ScRu<sub>3</sub>Sn<sub>2</sub> (P-3m1)
functional: DFT-r2SCAN
wavelength (dip in reflectance): 430 nm
reflectance (dip in reflectance): 43 %

SrP5 (P21/m)
functional: DFT-r2SCAN
wavelength (dip in reflectance): 660 nm
reflectance (dip in reflectance): 26 %

BaCaGaGeN (P2<sub>1</sub>/m)
functional: DFT-r2SCAN
wavelength (dip in reflectance): 720 nm
reflectance (dip in reflectance): 35 %

Mg3Sc4S8 (C2/m)
functional: DFT-r2SCAN
wavelength (dip in reflectance): 660 nm
reflectance (dip in reflectance): 8 %